* AuCu3-type YSn3 in Pm-3m, No. 221: Ziman's formula (on r2SCAN's electron-phonon coupling, with PBEsol's spin-orbit correction) phonon-limited TCR at 300 K (r2SCAN, including any SOC correction) 0.340 % per K
* MgVO3 in Cmcm, No. 63: r2SCAN+U, quasi-harmonic to first order average linear thermal expansion coefficient at 300 K (r2SCAN+U) 1.7 ppm/K, mean linear thermal expansion coefficient from 300 to 1000 K calculated with r2SCAN+U 3.4 ppm/K, mean Grüneisen coefficient at 300 K using Hubbard-corrected r2SCAN 0.27, isochoric thermal pressure coefficient γ_V at 300 K from r2SCAN with a Hubbard U correction 0.58 MPa/K